{"formula": "Li2Mn2Si4O11", "sg": "P-1", "xc": "r2SCAN+U", "net magnetic moment [μB/atom]": 0.00}
{"formula": "Eu2UF8", "sg": "I4/mmm", "xc": "r2SCAN+U", "net magnetic moment [μB/atom]": 1.45}
{"formula": "orthorhombic Y4SbP2", "sg": "Cmcm", "xc": "r2SCAN+rVV10", "net magnetic moment [μB/atom]": 0.00}
{"formula": "orthorhombic LaMn2SiN", "sg": "Cmcm", "xc": "r2SCAN", "net magnetic moment [μB/atom]": 0.00}